Computed values

Q: What does rev-vdW-DF2 give for free-standing GaS monolayer with an Sb adatom (remark: not checked against measurements)?
A: The binding energy of the free neutral atom to the sheet (positive if bound) is 0.22 eV.

Q: What does DFT-r2SCAN give for Pd migration by the vacancy mechanism in RuAl (space group Pm-3m) (on Ru's site, paired with a vacancy of Ru) (remark: not checked against measurements; activation energies built on it missed their lab check)?
A: The migration barrier (in all three dimensions) is 2.29 eV and the top of the highest hop in which the guest moves (above the lowest guest-vacancy pair) is 1.91 eV.

Task: estimate the ωB97M-V//r2SCAN+rVV10 result for the reaction Mo(CO)6 → Mo(CO)5* + CO (neutral ligand's displacement) on (0001) surface of β-Si3N4 covered by 6.0 NH2 and 6.0 NH per nm² (1.50 nm² cell) (remark: not checked against measurements).
Answer: activation barrier (from the adsorbed state) 1.36 eV, transition-state energy (relative to the separated reactants) 0.91 eV, reverse barrier (from the adsorbed products) 0.80 eV and overall barrier (largest rise from any state to a later one, desorption included) 1.36 eV

Task: estimate the r2SCAN with semicore states result for a Ga atom (bonded to 5 O at 1.86 to 2.06 Å) in non-crystalline Ga-Zn oxide of metal composition Ga:Zn = 5:1 (defect-free, quenched sample 2) (remark: such values missed their lab check; a learned potential made the glass).
Answer: quadrupole coupling C_Q of ⁷¹Ga -18.0 MHz